Computed values

crystal, case, method, remark, result
the (10-12)[1-210] symmetric tilt grain boundary in hcp Hf, -, PBEsol + SOC + Landauer transport, the same calculation in r2SCAN missed its lab check, "RA product 1.15 fΩ m²; ⟨R⟩, average electron reflection probability 39.0 %; ballistic Landauer conductance per unit area 0.3390 ×10¹⁵ S/m²"
amorphous InGaZnO4 generated with a cooling rate of 3 K/ps, hydroxyl's O at an O vacancy holding two H (charge +2), r2SCAN, such values missed their lab check; a learned potential made the glass; some sites include a lasting rearrangement of the glass, mean magnitude of the ¹⁷O quadrupolar coupling constant C_Q over 7 sites 5.45 MHz; min abs(C_Q) of ¹⁷O over 7 sites 4.13 MHz; largest absolute ¹⁷O NQCC (C_Q) of 7 oxygen sites 6.85 MHz; 1σ width of the distribution of oxygen-17 quadrupolar coupling (C_Q) magnitudes over 7 sites 0.85 MHz